Simulation summary

Compound, System, Theory, Remark, Hf 4f7/2 CLS relative to the substrate component [eV]
amine-functionalized monoclinic HfO2(001) bearing 3.8 bridging NH2 and 3.8 bridging OH groups per square nanometer, "surface Hf atom (bonded to 5 O and N, and to F of the adsorbate; 1.2 Å below the adsorbate-free surface's top heavy atom; one of 2 alike) beside reacted MoF6 (split into F5Mo (on O) and F (on Hf)), surface coverage 0.95 nm⁻²", HSE06 ΔSCF on r2SCAN+rVV10 geometries, "its lab check passed, but had no case like this; the surface is metastable, as it has a lower form; other products may be lower; less sure for a transition metal in a compound", -0.12